First-principles data

crystal & symmetry & functional & remark & alloy formation enthalpy from the P4/mmm parent compounds YCd4SbO4 and YCd4SbS4 [meV atom⁻¹] \\
\hline
YCd4SbSO3 & P4mm & MACE-MPA-0 (machine-learned potential) & doubtful: the cell and its end members may not have kept one structure & 55.51 \\